DFT results

Cs2SnHg2Te4 in C2/m by vdW-DF3-opt2 (remark: doubtful: it includes the strain energy of another functional's geometry) → enthalpy of formation -0.6 eV atom⁻¹
InSn in Pmmn by r²SCAN+SOC (remark: doubtful: it relaxed to a cell whose proportions differ from the given one's by over 8%) → enthalpy of formation 0.1 eV atom⁻¹
Sr2Ca6SiGe3 in Pm by DFT (PBEsol) → enthalpy of formation -0.6 eV atom⁻¹
Hg3ZnSe4 in I-42m by r2SCAN meta-GGA → enthalpy of formation -0.4 eV atom⁻¹
Ca3PdIn3Ge2 in P-62m by optB88-vdW (remark: doubtful: it includes the strain energy of another functional's geometry) → enthalpy of formation -0.6 eV atom⁻¹
Ta3Ir3RuAl in I4/mmm by TM → enthalpy of formation -0.6 eV atom⁻¹
Sc2In2S in R-3m by DFT (PBEsol) → enthalpy of formation -1.0 eV atom⁻¹
Mg2B in P-3m1 by rVV10 (remark: doubtful: it includes the strain energy of another functional's geometry) → enthalpy of formation 0.0 eV atom⁻¹
Sr8SnPbO12 in R-3 by MACE-MPA-0 (machine-learned potential) → enthalpy of formation -2.5 eV atom⁻¹
Mg3SnSTeSe2 in Cm by HSE06 hybrid DFT → enthalpy of formation -1.0 eV atom⁻¹
BaNb2O6 in Pbam by SevenNet-0 (machine-learned potential) → enthalpy of formation -2.8 eV atom⁻¹
B5P2AsBiSb in P1 by HSE06 hybrid DFT → enthalpy of formation 0.1 eV atom⁻¹
CsHgBrI2 in P21/m by GAM → enthalpy of formation -1.0 eV atom⁻¹
ZrS2I2 in C2/m, 2D sheet, 1-layer slab by r²SCAN+D3(BJ)-ATM → enthalpy of formation -1.3 eV atom⁻¹
Sr3Zn3Si2Ge in R32 by r²SCAN+D3(BJ) (remark: doubtful: it includes the strain energy of another functional's geometry) → enthalpy of formation -0.5 eV atom⁻¹
CsZnCdBO3Cl2 in R3 by DFT (PBEsol) → enthalpy of formation -1.8 eV atom⁻¹
Zn2SeTe in I-42d by r²SCAN+rVV10 → enthalpy of formation -0.7 eV atom⁻¹
Bi12SnO20 in I23 by MACE-MPA-0+D3(BJ) (machine-learned potential) → enthalpy of formation -1.5 eV atom⁻¹
LaCe2Fe3Ge9 in Fmm2 by PET-OMat-S (machine-learned potential) → enthalpy of formation -0.5 eV atom⁻¹
YAl2InN4 in P2/m by PET-OMat-S+D3(BJ) (machine-learned potential) → enthalpy of formation -1.0 eV atom⁻¹
SrAuBi2 in P4/nmm by HSE06 hybrid DFT (remark: doubtful: it includes the strain energy of another functional's geometry) → enthalpy of formation -0.5 eV atom⁻¹
Co4Al5Si in C2/m by DFT (PBEsol) → enthalpy of formation -0.5 eV atom⁻¹
Ta5Se2 in I4/mmm, 2D sheet, 1-layer slab by PET-OMat-S (machine-learned potential) (remark: doubtful: it includes the strain energy of another functional's geometry) → enthalpy of formation -0.4 eV atom⁻¹
Ta3Ti2Tl3 in Amm2 by r2SCAN meta-GGA (remark: doubtful: it includes the strain energy of another functional's geometry) → enthalpy of formation 0.3 eV atom⁻¹